DFT results

A surface Ge atom (bonded to 3 Ge, and to I of the adsorbate; 0.5 Å below the adsorbate-free surface's top heavy atom; one of 2 alike) beside reacted SiH2I2 (split into H2ISi (on Ge) and I (on Ge)) on bare Ge(100), with buckled dimers (p(2×2)) (coverage 0.78 per nm²) was studied in PBEsol ΔSCF on r2SCAN+rVV10 geometries (remark: its lab check passed, but had no case like this; a 3p hole stands in for the 3d one; other products may be lower), where its Ge 3d5/2 core-electron binding energy (CEBE) from the adsorbate-free substrate's vacuum level on a scale anchored to one measured line equals 34.16 eV and its ΔBE(Ge 3d5/2) vs. the substrate peak equals 0.34 eV.